| Formula | Case | Method | Mean length of the stretching bonds [Å] | Cartesian force constant between the bond's two atoms (along the bond) [eV/Å²] | Hydrogen-bond length from H to O [Å] |
|---|---|---|---|---|---|
| Q³ α-cristobalite SiO2(101) surface (4.9 SiOH nm⁻²) | band of the O-H stretch of weakly hydrogen-bonded OH bonded to Si (the higher in wavenumber of 2 such; 2 modes per cell) at the reacting site before the step Zr-O-H* + HfCl4 → Zr-O-HfCl3* + HCl (earlier: ZrCl4 binds at O-H and loses Cl as HCl, then H2O replaces the grafted group's Cl with OH, releasing HCl (three times)), 1.6 nm² surface cell | r2SCAN+rVV10 | 0.965 | 48.7 | 2.52 |